DFT results

LiBiHf2O6 [I-42m], at 16 GPa by DFT-PBE (remark: doubtful) -> directional harmonic mean hole mass ⟨1/m$_{h}$*⟩⁻¹ 1.098 m0